orthorhombic NbWSi$_{4}$ in Amm2, no. 38 by r2SCAN meta-GGA → crystallographic density D$_{x}$ 7.561 g/cm³, ⟨d$_{NN}$⟩ 2.590 Å, cell length a 4.043 Å, b-axis lattice constant 3.305 Å, c lattice constant 12.79 Å, avg. NN distance at the Nb site (10 neighbors) 2.694 Å
Fe2Co3Pd3 in P-4m2 by DFT (PBE) → D(E) averaged from about 0.2 eV below to about 0.2 eV above E$_{F}$ 0.723 states/eV per atom, spin polarization around the Fermi energy -62.67 %, largest local spin magnetic moment μ$_{spin}$ 3.007 μB